Within optB86b-vdW, 3-layer InSe with AbbA BccB CbbC stacking (sites lettered from the bottom, anions in capitals) (remark: not checked against measurements; sensitive to the choice of valence shells) is found to have an Eb per interface of 18.68 meV/Å².

an AbA–BcB–CaC–BcB–CaC-stacked 5-layer WS2 slab (sites lettered from the bottom, anions in capitals) was studied in rev-vdW-DF2 (remark: not checked against measurements; this method probably binds layers somewhat too strongly), where its Eb per interface equals 22.54 meV/Å².

Within optB86b-vdW, a MoS2 multilayer of 6 layers stacked AbA CaC AbA BcB CaC AbA (sites lettered from the bottom, anions in capitals) (remark: not checked against measurements; this method probably binds layers somewhat too strongly) is found to have an Eb per interface of 25.23 meV/Å².

a bilayer of HfSSe (Se-Hf-S from the bottom) on SnS2 sliding from AbC AcB to AbC BaC stacking (sites lettered from the bottom, anions in capitals, strained to a common lattice) was studied in optB86b-vdW (remark: not checked against measurements; sensitive to the choice of valence shells), where its binding energy between the layers in the AbC BaC stacking equals 20.86 meV/Å², its interlayer sliding energy barrier Eb from AbC BaC stacking order equals 18.88 meV per unit cell, its sliding barrier normalized by interface area, out of AbC BaC stacking equals 1.619 meV/Å², its interlayer sliding energy barrier Eb from AbC AcB stacking order equals 11.09 meV per unit cell and its maximum lateral shear stress between the layers, starting from AbC BaC stacking equals 368 MPa.

Within optB86b-vdW, AbbA–CaaC–AbbA-stacked 3L GaS (sites lettered from the bottom, anions in capitals) (remark: not checked against measurements; this method probably binds layers somewhat too strongly) is found to have an Eb per interface of 19.22 meV/Å².

a 4-layer stack of GaSe in AbbA BaaB AccA CaaC stacking (sites lettered from the bottom, anions in capitals) was studied in rev-vdW-DF2 (remark: not checked against measurements; sensitive to the choice of valence shells), where its Eb per interface equals 15.53 meV/Å².

a stack of 5 WSe2 monolayers in AbA CaC AbA BaB AcA order (sites lettered from the bottom, anions in capitals) was studied in rev-vdW-DF2 (remark: not checked against measurements; sensitive to the choice of valence shells), where its Eb per interface equals 22.63 meV/Å².